Q: What does LDA give for a (001)-oriented surface of ScZr2C3 [I4/mmm] (6.9 Å thin film)?
A: The surface energy σ is 2.0 J/m2.

Task: estimate the r²SCAN+rVV10 result for TiSnS4 [C2/m].
Answer: density of electronic states g(E) within roughly 0.2 eV on either side of the Fermi level 0.111 states/eV per atom

Q: What does PET-OMat-S (machine-learned potential) give for K2Na2AsCl [Pmn2_1]?
A: The enthalpy of formation is -0.9 eV/atom.

Q: What does r²SCAN give for a neutral As-on-Sb antisite in SrAg4AsSb [R3m] (28-atom cell, from the pure elements)?
A: The energy of formation is -0.2 eV.

Q: What does GGA-PBEsol give for a film with its surfaces parallel to the (010) planes of TaWSi4 (~8 Å slab cut parallel to {001} of the tetragonal parent structure, with As occupying the outermost Si sites) (remark: doubtful)?
A: The density of electronic states g(E) within roughly 0.2 eV on either side of the Fermi level is 0.443 states/eV per atom.

Task: estimate the MACE-MPA-0 (machine-learned potential) result for In3P2As [Cm].
Answer: bulk modulus B 63 GPa

Task: estimate the WC result for B substituting for C (site 1 of 5) in Hf2WTi2C5 [R3m] (20% B).
Answer: density of electronic states g(E) within roughly 0.4 eV on either side of the Fermi level 0.302 states/eV per atom

Q: What does MACE-MPA-0 (machine-learned potential) give for a cobalt-for-platinum substitution (CoPt) in MnFePtNi5 [Immm] (site fraction 1/4)?
A: The substitution energy is 0.5 eV.

Q: What does rev-vdW-DF2 give for a free-standing 2D crystal of Ge2SbBiSe5 [P3m1] (layer number N = 1)?
A: The ⟨d_NN⟩ is 2.824 Å, the separation of the outermost nuclei along the surface normal is 13.54 Å and the unit-cell edge length a is 4.042 Å.

Task: estimate the GGA-PBE result for the (11-20) surface of Hg2SSe [P3m1] (8.5 Å film).
Answer: calculated direct gap E_g,dir 0.908 eV

Task: estimate the HSE06@PBE result for a (010)-oriented surface of Mg3Zn3SSe5 [Cm] (6.2 Å thin film).
Answer: calculated direct gap E_g,dir 3.266 eV

Q: What does rev-vdW-DF2 give for a germanium-for-indium substitution (GeIn) (site 3 of 3) in Ga2In3As5 [Cm] (site fraction 1/9) (remark: doubtful: it includes the strain energy of another functional's geometry)?
A: The substitution energy is 0.6 eV.